Computed values

When BaLu2Se3 (space group P-3m1) is calculated with WC, the near-Fermi-level density of states (DOS, window half-width ≈ 0.2 eV) is 0.417 states/eV per atom.
When TiY3N4 (space group Pm, No. 6) is calculated with PBEsol, the near-Fermi-level density of states (DOS, window half-width ≈ 0.2 eV) is 0.331 states/eV per atom, the Hill shear modulus is 46.80 GPa, the polycrystalline Young's modulus (Hill) is 126.2 GPa, the Hill-averaged Poisson ratio is 0.349, the longitudinal sound velocity vl (polycrystalline) is 6.341 km s⁻¹ and the isotropic aggregate VS is 3.057 km s⁻¹.
When ZrMoNbN3 (space group P3m1) is calculated with revTPSS, the near-Fermi-level density of states (DOS, window half-width ≈ 0.2 eV) is 0.509 states/eV per atom.
We ran HSE06 on NbSe (space group P-6m2, No. 187) (on the lattice of NbS) and found that its near-Fermi-level density of states (DOS, window half-width ≈ 0.2 eV) is 0.442 states/eV per atom and its ⟨vF⟩ is 7.026 10⁵ m/s.
We ran AM05 on PtRh (space group P-6m2) and found that its near-Fermi-level density of states (DOS, window half-width ≈ 0.2 eV) is 2.038 states/eV per atom, its ⟨vF⟩ is 3.035 10⁵ m/s, its free-carrier plasma energy averaged over all directions is 7.465 eV, its ħω_p,ab is 7.315 eV, its c-axis Drude plasma frequency is 7.755 eV and its ρ0λ averaged over transport directions is 3.921 10⁻¹⁶ Ω m².
We ran r2SCAN on Co2C (space group Pnnm, No. 58) (-0.75% biaxial strain in the (001) plane) and found that its near-Fermi-level density of states (DOS, window half-width ≈ 0.2 eV) is 0.872 states/eV per atom, its energy difference ΔE with respect to the unstrained lattice is 1.408 meV atom⁻¹ and its mean in-plane stress (negative in compression) is -3.501 GPa.
We ran PBEsol+SOC on Ba2IrZnO6 (space group Fm-3m, No. 225) (remark: not the ground state) and found that its near-Fermi-level density of states (DOS, window half-width ≈ 0.2 eV) is 0.507 states/eV per atom, its maximum site-projected spin moment is 0.810 μ_B and its largest magnitude of the atomic orbital moment μL is 0.084 μ_B.
We ran HSE03 on TiRu2Ni (space group P4/mmm) and found that its near-Fermi-level density of states (DOS, window half-width ≈ 0.2 eV) is 0.775 states/eV per atom and its ⟨vF⟩ is 4.915 10⁵ m/s.